Simulation summary

HSE06 gives a neutral missing H atom (site 1 of 2) in H3CuZnO3Cl (space group P21/m) (36-atom cell, from the pure elements) (remark: doubtful: it includes the strain energy of another functional's geometry) a defect formation enthalpy ΔHf of 3.0 eV.
HISS gives the (010) surface of AgZnGaS3 (space group Cm) (5.7 Å film) an electron affinity of 3.6 eV.